DFT results

r2SCAN on r2SCAN+rVV10 geometries gives the reaction Si-C + NH3 → Si-NH2 + H-C of one molecule with one Si-C bond in hydrogen-free silicon oxycarbide glass with 9 atomic percent carbon (simulated as Si<sub>42</sub>C<sub>10</sub>O<sub>64</sub>) (scission of one typical 1.97 Å bond, first shell of attacked Si: 3 O + 1 C, of departing C: 4 Si, Si–C–Si angles involving this bond 100°, 110° and 111°) (remark: barely checked against measurements; the glass is a bond-switching model; probably about 0.2 eV too low, to judge by coupled cluster on molecules) a relative TS energy ΔE<sub>TS</sub> (w.r.t. the gas-phase reactant and guest-free glass) of 3.59 eV. rev-vdW-DF2 predicts that the reaction SiI3OC(CH3)(CHC(CH3)(O))* → acac* + SiI3* on Si-terminated IrSi(011) (axes b < a < c) (acac: acetylacetonate) (remark: this method missed its lab check; only an estimate, as no saddle converged; further bonds break past the saddle) has an apparent activation energy relative to the gas-phase reactant of -1.74 eV. transition-state theory on r2SCAN+rVV10 gives octylphosphonic acid adsorbed on methylated amorphous SiO2 (a model of SiOCH), with 2.8 Si-CH3 and 1.4 OH per nm² (2.90 nm² cell) (remark: not checked against measurements; one patch of a glass that a learned potential made; the slab may have a lower form) an Arrhenius activation energy for molecular desorption (250 °C) of 1.39 eV, a log10 of the prefactor of molecular desorption in s⁻¹ at 250 °C of 20.8, a log10 of the first-order rate constant for molecular desorption in s⁻¹ at 150 °C of 4.2, a log10 of the first-order rate constant for molecular desorption in s⁻¹ at 250 °C of 7.4, a log10 of the first-order rate constant for molecular desorption in s⁻¹ at 350 °C of 9.6 and a log10 of the first-order rate constant for molecular desorption in s⁻¹ at 450 °C of 11.1. rev-vdW-DF2//r2SCAN+rVV10 gives benzoic acid adsorbed on amorphous Si3N4 with 4.3 NH2 and 4.3 NH per nm² (1.16 nm² cell) (remark: not checked against measurements; one patch of a glass that a learned potential made; the slab has a lower form) an adsorption energy of the intact molecule, negative when bound of -1.09 eV. PBEsol on r2SCAN+rVV10 geometries predicts that TiO<sub>2</sub> in the rutile structure with Ge occupying 1 of the Ti sites in 8 formula units ((110) film coherently strained to RuO<sub>2</sub>, space group Cm, axes of the ideal rutile cell with a ≤ b) (remark: this method missed its lab check; for one orientation of the dopants) has an ε<sub>∞</sub>,aa of 7.11, a relative permittivity at optical frequencies for E ∥ b of 7.11 and an optical dielectric constant along the c axis of 8.07. r²SCAN predicts that an O atom (bonded to 2 Ga and 1 Zn; 3.04 Å from the defect) at an O vacancy holding two H (charge 0; as two H on metals; the missing O was bonded to 2 Ga and 1 Zn; nearest metals Ga at 1.7 Å, Zn at 2.0 Å, Ga at 2.0 Å, Ga at 3.1 Å and In at 3.4 Å) in amorphous In-Ga-Zn oxide (In:Ga:Zn = 1:3:2) (remark: not checked against measurements; a learned potential made the glass; with the core hole its sign may differ) has an initial-state chemical shift of the O 1s binding energy from its mean in the defect-free film of 0.03 eV and an O 1s BE shift (initial state only, same atom, defective minus pristine) of 0.12 eV. optB88-vdW//r2SCAN+rVV10 predicts that MoCl5 adsorbed on amorphous Al2O3 with 7.2 OH per nm² (1.11 nm² cell) (remark: not checked against measurements; includes a rearrangement of the surface; one patch of a glass that a learned potential made; the reference surface relaxed to a lower form; the slab has a lower form) has an adsorption energy of the intact molecule, negative when bound of -1.92 eV. ωB97M-V//ωB97X-D3(BJ) gives the reactant complex of the gas-phase reaction MoO2Br2 + cyclo[NHSiH2NHSiH2] → MoO2(cyclo[NSiH2NHSiH2])Br + HBr (singlet; second reactant: a molecular model of a silazane ring of two Si; surface modeled: silicon nitride) (remark: not checked against measurements; a structure keeps a stray imaginary mode) a H(298 K) − ΣH(free reactants, 298 K) of -56.0 kJ/mol. PBEsol ΔSCF on r2SCAN+rVV10 geometries predicts that a surface Ni atom (bonded to 4 Si, and to C and Al of the adsorbate; 0.3 Å above the adsorbate-free surface's top heavy atom) beside intact adsorbed AlMe2Cl on clean NiSi(010) (Pnma setting, b the shortest axis) (surface coverage 0.89 nm⁻²) (remark: its lab check passed, but had no case like this; the thin slab distorts; the surface is metastable, as it has a lower form; its calibration, in a metal, may not carry over; at best metastable, as a reacted form is lower) has a Ni 2p3/2 binding energy (referenced to the Fermi level, calibrated to one measured line) of 853.08 eV. r2SCAN on r2SCAN+rVV10 geometries predicts that one HF molecule in hydrogenated amorphous silicon nitride (SiN:H) with 20% H (modelled as Si44N62H26) (at one cell's lowest site, centred 2.12 Å from the nearest atom of the undisturbed glass, closest contact H to N 1.61 Å) (remark: not checked against measurements; the glass is a bond-switching model; for the intact gas, which may also react with the glass) has a ΔE<sub>sol</sub> (free gas → dissolved state, negative if exothermic) of -0.62 eV. transition-state theory on rev-vdW-DF2//r2SCAN+rVV10 gives the reaction Hf(NMe2)4 → C8H23HfN4* + H* (by C-H scission; Hf(NMe2)4 = tetrakis(dimethylamido)hafnium) at a full inhibitor layer of (dimethylamino)dimethyl(octyl)silane (bound by SiMe2(nOct)(NMe2) → SiC12H28N* + ½ H2; 1.3 per nm²), less one molecule per cell, on bare Cu(111) (1.48 nm² cell, gas at 10 Pa) (remark: not checked against measurements; assumes that the H is carried off; with estimated vibrations) a log10(net TOF / s⁻¹) at 150 °C, without competing reactions of -1.1, a log10(net TOF / s⁻¹) at 250 °C, without competing reactions of -1.9 and a log10(net TOF / s⁻¹) at 350 °C, without competing reactions of -2.4. harmonic transition-state theory on rev-vdW-DF2 predicts that *SiBrI → *SiBr + *I on TaSi<sub>2</sub>(10-12) (Si-terminated) (remark: this method missed its lab check on barriers; the surface itself rearranges) has a log10 of the reverse rate coefficient in s⁻¹ per surface site at 300 °C, for unit coverages of the reacting species of 4.4. DD-PBE0 on HSE06 geometries predicts that the F–Mg complex (F<sub>i</sub>–Mg<sub>Zn</sub>) in indium gallium zinc oxide [P2/m, monoclinic] (Ga and Zn ordered in rows, charge 0, spin 1/2, about C1 symmetry, nucleus: In with 6 O at 2.16 to 2.23 Å, 5.09 Å from the atom with the most spin) (remark: a lower, rearranged state exists; the isotropic part lacks core polarization) has an isotropic hyperfine coupling constant a<sub>iso</sub> for ¹¹⁵In of -6.46 MHz and an axial hyperfine parameter b for indium-115 (with A∥ = a + 2b) of -0.14 MHz. ωB97M-V/SMD//B3LYP-D4 predicts that Si-Ge bond breaking by HF<sub>2</sub>⁻(aq) in SiGe modeled as a SiH<sub>3</sub>-GeH<sub>3</sub> cluster (3 extra explicit H2O, [etchant] = 1 M, associative pathway) (remark: this method missed its lab check; the change with temperature is unreliable; ωB97M-V's barriers for Ge and SiGe are far above those from measured etch rates) has an effective activation Gibbs energy at 80 °C (maximum rise above the lowest preceding minimum, reactants included) of 86.9 kJ/mol and a log10 of the reaction rate per bond in 1/s from the Eyring equation at 80 °C with 1 M etchant of 0.0. PBE0-D4//rev-vdW-DF2 predicts that the sublimation reaction 2 ZnCl<sub>2</sub>(s) → Zn<sub>2</sub>Cl<sub>4</sub>(g) (framework structure, space group P21/c, 12 formula units per primitive cell) (remark: the same calculation in rev-vdW-DF2 missed its lab check on differences between like compounds) has a vibrationless sublimation energy Δ<sub>sub</sub>E at 0 K of 207.0 kJ/mol and a sublimation enthalpy ΔH<sub>sub</sub> at 298 K of 202.1 kJ/mol. r2SCAN on HSE06 geometries predicts that B on Al's site next to a vacancy of Al in wurtzite AlN [P63mc] (charge -2, spin 1/2, about C1 symmetry, nucleus: N with 1 B at 1.68 Å and 3 Al at 1.92 to 1.94 Å, 2.5 Å from the atom with the most spin) (remark: in a test radical the isotropic part was over 25% off the all-electron value) has a ¹⁴N isotropic hyperfine coupling constant of 18.2 MHz and a ¹⁴N anisotropic hyperfine constant b (A∥ = a + 2b) of 4.27 MHz. r2SCAN+rVV10 gives a shorted capacitor of wurtzite GaN (0001) between Hf-ended HfN(111) electrodes (8 cation planes thick, rock-salt HfN strained to fit the film, single domain) (remark: not checked against measurements; an interface reacted; a band edge is near the Fermi level in r2SCAN+rVV10, so carriers may spill into the film) a polarization along the film normal for the mid-film geometry at zero electric field, with respect to the layered hexagonal structure of 130.5 μC cm⁻² and an electric flux density D at mid-thickness of the film of 126.9 μC cm⁻². r²SCAN predicts that an NbOI2-type monolayer of NbOCl2 (at +4% biaxial strain, relaxed from a polar start) (remark: not checked against measurements) has a lattice constant along the metal-oxygen chain axis of 4.036 Å, a lattice constant along the halogen-bridged axis of 6.981 Å, a geometric thickness (between the outermost planes of atomic centers) of 3.83 Å, a metal dimerization (long minus short metal-metal distance across the halogen bridges) of 0.926 Å, an in-plane 2D polarization of 235 pC/m and a metal-ion effective charge averaged over its polar off-centering of 8.3 e. HSE gives a Zn interstitial (Zn<sub>i</sub>) in elemental silicon-I (remark: a lower state may be missing; a less sure level; this method missed its lab check) a (2+/1+) level relative to the valence band maximum of 0.32 eV and a (2+/1+) level's depth below the conduction band minimum of 0.82 eV. HSE06 + Boltzmann transport with a constant relaxation time gives YAg<sub>2</sub> [I4/mmm, tetragonal] (r²SCAN geometry) (remark: the same calculation in r2SCAN missed its lab check on Hall coefficients for a constant mean free path) an ordinary R<sub>H</sub> at 295 K (H ∥ a, low-field limit, negative if electron-like) of -3.67 ×10⁻¹⁰ m³/C, an ordinary weak-field Hall coefficient at 295 K with the field along the c axis (negative for electron-like carriers) of 1.15 ×10⁻¹⁰ m³/C and a direction-averaged ordinary low-field Hall coefficient R<sub>H</sub> at 295 K (negative for electrons) of -2.06 ×10⁻¹⁰ m³/C. PBE0-D3(BJ)/SMD//B3LYP-D4 gives the aqueous cleavage of the Ge-Si bond of Ge(OSiH3)3-SiH3 (a cluster model of SiGe under its native oxide) by HF2⁻ (3 further explicit waters, etchant at 1 mol/L, associative path) (remark: this method missed its lab check) a relative free energy of the product complex (PC) at 25 °C, with the sum of the isolated reactants set to zero of -1.5 kJ/mol. r2SCAN ΔSCF gives an In atom (with a share of the trapped electrons; neighbours O at 2.18, 2.25, 2.32 and 2.45 Å; nearest metal Zn at 2.91 Å; 2.85 Å from the defect) at an O vacancy holding one H (charge -1; as H on metal; the missing O was bonded to 1 In, 1 Ga and 2 Zn; nearest metals Ga at 1.9 Å, Zn at 2.0 Å, Zn at 2.3 Å, In at 2.9 Å and Zn at 3.5 Å) in amorphous InGaZnO_x (In/Ga/Zn molar ratio 1/3/6) (remark: not checked against measurements; a learned potential made the glass; it may ionize in a larger cell; metals trap two of the electrons, and in HSE06 such forms are almost never as stable as charge +1; without the cell's charged background, about 0.2 eV higher per unit of positive charge) an In 3d core-level binding energy shift relative to the In average in the defect-free film of -0.99 eV. HSE06 on r2SCAN geometries predicts that an In atom (neighbours O at 2.06, 2.06, 2.08, 2.17 and 2.29 Å; nearest metal Zn at 3.28 Å; 4.36 Å from the defect) at an O vacancy (charge +1; the missing O was bonded to 2 In and 2 Zn; nearest metals Zn at 2.0 Å, In at 2.0 Å, In at 2.4 Å, Zn at 2.8 Å and In at 3.4 Å) in amorphous InGaZnO_x (In/Ga/Zn molar ratio 2/1/3) (remark: not checked against measurements; a learned potential made the glass; it may ionize in a larger cell; this method's Ga and In couplings were 30 to 70% too small in two measured radicals; the isotropic part lacks core polarization; this form is never the stable one in HSE06) has a ¹¹⁵In Fermi contact hyperfine coupling of 85.7 MHz, a weakest principal hyperfine coupling to the indium-115 nucleus of 84.5 MHz, a ¹¹⁵In HFCC (intermediate-magnitude principal component) of 85.3 MHz and an A<sub>max</sub>(¹¹⁵In) (hyperfine principal value of largest magnitude) of 87.2 MHz. rev-vdW-DF2 predicts that CHCHCH/TiN(100) with mixed N/Ti termination has a d<sub>min</sub>(C–Ti), adsorbate C to surface Ti of 2.07 Å, an intramolecular C–H bond length of the adsorbed species of 1.10 Å and a d_C–C of the adsorbed species of 1.40 Å. r2SCAN+rVV10 predicts that wurtzite-structure AlN with 16.7% of its cation sites occupied by B ((0001) film, +2% epitaxial strain, one Al<sub>40</sub>B<sub>8</sub>N<sub>48</sub> SQS supercell) (remark: not checked against measurements) has a longitudinal acoustic velocity along c (open circuit) of 10.99 km s⁻¹. r2SCAN+rVV10 predicts that HNMe2 adsorbed on a free monolayer of h-BN (0.74 intact molecules per nm²) (remark: not checked against measurements) has an adsorption energy (negative if bound) of -0.32 eV. r2SCAN+rVV10 predicts that Ru(EtCp)2 adsorbed on Si0.5Ge0.5(100), with OH on each dimer's Si and H on its Ge, on alternate sides of the row (0.82 intact molecules per nm²) (remark: one random arrangement of the alloy) has a shortest nonbonded Ru···H distance between adsorbate Ru and surface H of 2.63 Å, a largest change in Ru-C bond length on adsorption of 0.018 Å and a largest C-C bond length change, adsorbed minus free molecule of 0.010 Å. HSE06 on r2SCAN geometries predicts that an O atom (neighbours In at 2.07 Å (which has 3 O), In at 2.08 Å (6 O), In at 2.13 Å (6 O); 3.4 Å from the defect) at an O vacancy holding one H (charge 0; as H on metal; the missing O was bonded to 3 In and 1 Zn; nearest metals Zn at 1.9 Å, In at 2.2 Å, In at 2.8 Å, In at 3.4 Å and Zn at 3.8 Å) in amorphous InGaZnO_x (In/Ga/Zn molar ratio 1/1/2) (remark: not checked against measurements; a learned potential made the glass; this form is never the stable one in HSE06) has a ¹⁷O isotropic hyperfine coupling constant of -61.4 MHz, a smallest-magnitude principal component of the oxygen-17 hyperfine interaction of -43.5 MHz, a principal ¹⁷O hyperfine coupling constant of intermediate magnitude of -44.3 MHz and a principal ¹⁷O hyperfine coupling constant of largest magnitude of -96.5 MHz. DD-r2SCAN gives O-site S (S<sub>O</sub>) in monoclinic hafnium dioxide [P2<sub>1</sub>/c, monoclinic] (oxygen site having 3 hafnium neighbours, mean distance 2.08 Å, excess of spin-up over spin-down worth 1 μB at charge +3 and 0 μB at charge +2) (remark: it has rearranged away from the named sites; one charge is never the lowest (negative U); such values missed their lab check) a vertical optical emission energy, conduction band to defect, charge +3 before capture of 3.66 eV and a vertical photoionization energy for electron emission from charge state +2 of 6.50 eV. a mean-field microkinetic model on optB88-vdW//rev-vdW-DF2 (worse than guessing on published processes) predicts that thermal ALD of RhAl on Al/Rh-terminated RhAl(110) from Rh(acac)(CO)2, then Al(N(CH3)2)3, then H2 (doses: 10 Pa for 2 s then 100 Pa for 10 s then 100 Pa for 10 s, with 5 s purges, acac: acetylacetonate) (remark: this model missed its lab check; the model has no sink for the precursor's carbon, so any that stays limits growth; saturation is unsure, as dense layers rebuild the surface; no growth of RhAl, with solid Al2O3 favoured; that may be false, as this functional puts deposition too far uphill; not yet steady; a gap in growth may be false, as a full layer can jam in the model) has a net Al GPC at 200 °C of 0.00 atoms/nm² and a net Rh GPC at 200 °C of 0.044 atoms/nm². r²SCAN predicts that an O vacancy (charge +1; the missing O was bonded to 1 In and 2 Ga; nearest metals Ga at 1.7 Å, Ga at 2.2 Å, In at 2.5 Å, Ga at 3.1 Å and Ga at 3.4 Å) in amorphous In-Ga-Zn oxide (In:Ga:Zn = 1:4:1) (remark: not checked against measurements; a learned potential made the glass; this form is never the stable one in HSE06) has a square root of the second central moment of the full EPR spectrum due to In, Ga and H hyperfine interactions of 103.0 mT, a square root of the second central moment of the full EPR spectrum due to In, Ga and H hyperfine interactions without the nucleus contributing most of 6.5 mT and an effective fraction of the ~170-atom cell over which the spin is delocalised (participation ratio) of 0.027. PBE0-D3(BJ) predicts that gaseous Si(allyl)(OMe)3 has a min. d(Si-C) (central atom–ligand) of 1.864 Å, a longest silicon-carbon distance from centre to ligand of 3.747 Å, a min. d(Si-O) (central atom–ligand) of 1.626 Å, a longest silicon-oxygen distance from centre to ligand of 1.641 Å, an intrinsic atomic orbital charge on the central Si of 1.70 e and a Bader charge of the central Si atom of 3.17 e.